Computed values

Formula & Symmetry & Case & Method & Surface energy [J/m²] & observed \\
\hline
PdNi & R-3m & (10-10) surface, 4.6 Å film & GGA-PBEsol & 2.05 & - \\
zinc-blende InP & F-43m & (110) surface, 6.2 Å film & GGA-PBEsol & 0.74 & surface energy 0.86 J/m² (single crystal, (110) face, indentation bend fracture) \\